Simulation summary

| formula | symmetry | case | method | remark | result | observed |
|---|---|---|---|---|---|---|
| Lu2ZrO5 | Cmcm | - | SevenNet-l3i5 (machine-learned potential) | - | bulk modulus B 150 GPa | - |
| Mg3La2Co2 | C2/m | - | GGA-PBEsol | - | average DOS within approximately ±0.2 eV of the Fermi level 0.845 states/eV per atom; spin polarisation of the electronic states near the Fermi level -0.14 %; maximum local spin moment 0.448 μB | - |
| HgZnSe2 (110) surface | I-42d | 10.4 Å film | LDA | - | electron affinity χ 4.88 eV | - |
| Y2OsNiSi2Ge2 | Pm | - | HSE | - | volume per atom 17.8 Å^3/atom | - |
| Sc3P2 | Pnma | substitutional Sb impurity at the P site (7-fold site), 1 in 16 | r2SCAN+D3(BJ)-ATM+SOC | - | average DOS within approximately ±0.4 eV of the Fermi level 0.688 states/eV per atom | - |
| Co8Pt | I4/mmm | neutral Co vacancy (next to 10 Co and 2 Pt), 27-atom cell | HSEsol | doubtful: the cells may be in different spin or electronic states, so their differences needn't come from the stated change | average DOS within approximately ±0.4 eV of the Fermi level 0.329 states/eV per atom; spin polarisation of the electronic states near the Fermi level -41.32 %; total spin magnetic moment of the cell 46.22 μB; maximum local spin moment 2.210 μB | - |
| Ge7Si4C3 | R3m | neutral Si vacancy (site 4 of 4), 42-atom cell | r²SCAN | - | average DOS within approximately ±0.4 eV of the Fermi level 0.144 states/eV per atom | - |
| FeBiO4 (110) surface | I4_1md | 7.3 Å film | GGA-PBEsol | - | WF 5.83 eV | - |
| Pt2CuGa | I4/mmm | (100) surface, 9.9 Å film | r²SCAN | - | WF 4.95 eV | - |
| Ta7Nb9 | Pm-3m | neutral vacancy on the Nb sublattice (next to 8 Nb), 32-atom cell | HSE | - | average DOS within approximately ±0.4 eV of the Fermi level 0.984 states/eV per atom | - |
| Cd3ZnS4 | P3m1 | neutral vacancy on the S sublattice (site 2 of 8), 48-atom cell | DD-RSH-CAM | - | calculated largest energy gap near the Fermi level 2.900 eV; calculated electronic gap between occupied and empty levels 2.900 eV | - |
| Mn2Co5Ni | I4/mmm | substitutional vanadium impurity at the Mn site, 1 in 8 | GGA-PBEsol | - | energy of substitution -0.82 eV | - |
| NbNiSi2 | P4/nmm | - | HSE | - | calculated E_gap 0.00 eV | - |
| Y2IrGa3 (10-10) surface | P6_3/mmc | 14.1 Å film | GGA-PBEsol | - | average DOS within approximately ±0.2 eV of the Fermi level 0.448 states/eV per atom | - |
| Mn2TiS4 (010) surface | Cm | 4.8 Å film | HSE12 | - | net spin moment 1.05 μB/atom | - |
| Hf3S2SeTe3 | - | neutral Se-on-Te antisite in a sheet, 36-atom cell, from the pure elements | LDA | doubtful: it includes the strain energy of another functional's geometry | defect formation enthalpy ΔHf -0.71 eV | - |
| CuAl7 | P4/mmm | neutral vacancy on the Al sublattice (site 1 of 4), 32-atom cell | r²SCAN | - | average DOS within approximately ±0.4 eV of the Fermi level 0.364 states/eV per atom | - |
| Au3InAl | P21/m | - | r2SCAN-L | doubtful: it includes the strain energy of another functional's geometry | ΔHf -0.21 eV/atom | - |
| Ti2MoCu | P4/mmm | - | WC | - | average DOS within approximately ±0.4 eV of the Fermi level 0.977 states/eV per atom | - |
| La3Cu | Pnma | (100) surface, 10.5 Å film | r2SCAN+SOC | - | WF 2.94 eV | - |
| Pb4Sn4Te5Se3 | Cm | - | vdW-DF-C09 | doubtful: it includes the strain energy of another functional's geometry | ΔE_mix vs. P21/m PbSnSe2 and P21/m PbSnTe2 44.02 meV per atom | - |
| La2Pd6B (0001) surface | P-3m1 | 15.9 Å film | HSE | - | WF 3.80 eV | - |
| FeP4 | - | (110) film, about 9 Å thick, with As for the outermost P | mBEEF | - | electron affinity χ 4.30 eV | - |
| zirconium disulfide | Fd-3m | - | r²SCAN | - | calculated E_gap 0.79 eV | ZrS2 (phase not stated): band gap = 1.68 eV (single crystal, 298 K, indirect, E perpendicular to c, optical transmission) |
| Ta2Al3 (100) surface | Fdd2 | 4.6 Å film | LDA | - | calculated E_gap 0.00 eV | - |
| ZrAu | P4/nmm | - | MS-PBEl | - | calculated E_gap 0.00 eV | - |
| CaPtAl2 | - | (11-20) film, about 9 Å thick (on the ordered crystal's own axes), with Mg for the outermost Al | HSE | - | WF 3.53 eV | - |
| MgHg4Te5 | Cm | substitutional Br impurity at the Te site (site 5 of 5), 1 in 15 | r²SCAN | doubtful | energy of substitution -0.44 eV | - |
| Cr8Ru5 (10-11) surface | R-3m | 3.9 Å film | SevenNet-l3i5 (machine-learned potential) | - | surface energy σ 2.03 J/m2 | - |
| Mg7Ga4 | P-6m2 | - | LDA | - | average DOS within approximately ±0.4 eV of the Fermi level 0.323 states/eV per atom | - |
| Sc3Mn2IrSnGe2 | Amm2 | - | N12 | - | average DOS within approximately ±0.4 eV of the Fermi level 0.812 states/eV per atom; spin polarisation of the electronic states near the Fermi level -33.86 %; maximum local spin moment 2.246 μB; ΔE_mix vs. Amm2 Sc3Mn2IrGe3 and Amm2 Sc3Mn2IrSn3 39.36 meV per atom | - |
| ScCu3Ga2 | P6_3/mmc | - | HSE | doubtful: it includes the strain energy of another functional's geometry | ΔHf -0.33 eV/atom | - |